At the r2SCAN level, Zr2Ni17 [#166] shows a g(EF) of 1.01 per eV per atom.